[HSEsol+SOC] SnSi5N8 (Pm, #6): theoretical band gap = 4.45 eV
[GFN1-xTB (tight binding)] Ge2Sn5C (Pmm2, #25) (remark: doubtful: it relaxed to a cell whose proportions differ from the given one's by over 8%): lowest Γ-point phonon frequency excluding acoustic modes (imaginary reported as negative) = -208.1 1/cm